DFT results

Within PET-OMAD-S (machine-learned potential), In4Ga3P7 [R3m] (remark: without LO-TO splitting) is found to have a highest optical phonon frequency at Γ of 361 cm^-1. BaNiO₃ [P6₃mc, #186] ((0001) plane strained biaxially by -1%) was studied in DFT (PBEsol) (remark: without LO-TO splitting), where its highest optical phonon frequency at Γ equals 644 cm^-1. Mn₂PtGe [P4/mmm, #123] was studied in r2SCAN meta-GGA (remark: without LO-TO splitting), where its highest optical phonon frequency at Γ equals 247 cm^-1. Al₅N₂AsSb₂ [R3m, #160] was studied in DFT (PBEsol) (remark: without LO-TO splitting), where its highest optical phonon frequency at Γ equals 676 cm^-1. LiLuS2 [P-3m1] was studied in DFT (PBEsol) (remark: without LO-TO splitting), where its highest optical phonon frequency at Γ equals 366 cm^-1. NbCoGa₂ [P4/mmm, #123] was studied in HSE06 hybrid DFT (remark: without LO-TO splitting), where its highest optical phonon frequency at Γ equals 246 cm^-1. PdGeSi [I4mm, #107] was studied in PET-OMat-S (machine-learned potential) (remark: without LO-TO splitting), where its highest optical phonon frequency at Γ equals 245 cm^-1. Ge₄S₂SeTe [Cm, #8] (at a pressure of 1.5 GPa) was studied in DFT (PBEsol) (remark: without LO-TO splitting), where its highest optical phonon frequency at Γ equals 259 cm^-1.